We ran transition-state theory on optB88-vdW//r²SCAN+rVV10 (no better than guessing on published processes) on the initial uptake of bis(cyclopentadienyl)ruthenium with no inhibitor on clean (0001) surface of ruthenium in comparison with amorphous Ta2O5 bearing 4.7 OH per square nanometer (precursor pressure of 10 Pa) (remark: r2SCAN+rVV10 missed its lab check on sticking probabilities; first steps on ideal surfaces, not a film's selectivity; one patch of a glass that a learned potential made; the slab has a lower form; this approach missed its lab check on selectivity; uptake on Ru(0001) may be too high) and found that its log10 of the uptake rate on Ru(0001) over that on Ta2O5 (250 °C) is 9.3 and its log10 of the uptake rate on Ru(0001) over that on Ta2O5 (350 °C) is 7.8.